First-principles data

| Crystal | Method | Remark | Result |
|---|---|---|---|
| stack of two Au2Se3O10 monolayers | r²SCAN+rVV10 | this method failed a lab check: normal stiffness | normal stiffness 92.9 GPa/nm |
| InAlP2(001)–Ti2AlC interface | DFT (r2SCAN) | - | interface energy -0.25 J/m² |